DFT results

When orthorhombic PdCoIr₂Si₈ (space group Cmmm) is calculated with DFT (PBE), the N(E) within ~0.4 eV of EF is 0.271 states/eV per atom. When Sb substituting for Sn (9-fold site) in NaSn5 (space group P-421m) (1 in 20) is calculated with r2SCAN meta-GGA, the N(E) within ~0.4 eV of EF is 0.219 states/eV per atom. When Ti3CrMo2N6 (space group P-6) is calculated with RPBE, the N(E) within ~0.4 eV of EF is 0.297 states/eV per atom, the spin polarization near the Fermi level is 25.11 % and the maximum site-projected spin moment is 0.533 Bohr magnetons. When neutral Zr on the Hf site (Zr(Hf)) in tetragonal Hf₆ZrInN₈ (space group I4/mmm) (supercell size: 32 atoms) is calculated with DFT (PBEsol), the N(E) within ~0.4 eV of EF is 0.302 states/eV per atom. When a neutral O vacancy in CaCuO2 (space group P4/mmm) (32-atom cell) is calculated with DFT (PBEsol), the N(E) within ~0.4 eV of EF is 0.171 states/eV per atom. We ran DFT (PBEsol) on vanadium at the Ti position (next to 4 Mo, 6 Si and 2 Ti) in orthorhombic Ti₂WMoSi₄ (space group Pmm2) (substituted fraction x = 1/8) and found that its N(E) within ~0.4 eV of EF is 0.467 states/eV per atom. When Cu at the Ag position (Cu(Ag)) (14-fold site) in rhombohedral Mg₃Ag₄In (space group R3̄m) (substituted fraction x = 1/16) is calculated with DFT (PBEsol), the N(E) within ~0.4 eV of EF is 0.261 states/eV per atom. We ran DFT (PBE) on Ni substituting for Co in MnCo2Ge (space group Fm-3m) (12.5% Ni) and found that its N(E) within ~0.4 eV of EF is 0.448 states/eV per atom, its M_tot per cell is 20.49 Bohr magnetons and its maximum site-projected spin moment is 3.156 Bohr magnetons.